Simulation summary

Task: estimate the PBEsol result for tetragonal ZrCu₂Si₂ in No. 139.
Answer: formation energy -0.5 eV atom⁻¹